Formula & Case & Functional & Remark & log₁₀ of the net reaction rate per surface site (s⁻¹) at 150 °C, side reactions ignored & log₁₀ of the net reaction rate per surface site (s⁻¹) at 250 °C, side reactions ignored & log₁₀ of the net reaction rate per surface site (s⁻¹) at 350 °C, side reactions ignored & log₁₀ of the net reaction rate per surface site (s⁻¹) at 450 °C, side reactions ignored \\
\hline
model SiOCH: methylated a-SiO$_2$, 2.8 Si-CH$_3$ nm⁻², 1.4 OH nm⁻² & reaction O-H* + Ru(C6H6)(chd) → O-Ru(chd)(C6H6·H)* (Ru(C6H6)(chd) = (benzene)(1,3-cyclohexadiene)ruthenium), 10 Pa gas pressure, 1.45 nm² cell & transition-state theory on rev-vdW-DF2//r2SCAN+rVV10 & this method missed its lab check on sticking probabilities; a higher saddle may lie on the way; a lower path may exist; one patch of a glass that a learned potential made; the product can fall back, so it assumes a further step that takes 1 s; the slab may have a lower form; with estimated vibrations & -17.7 & -17.3 & -17.1 & -16.9 \\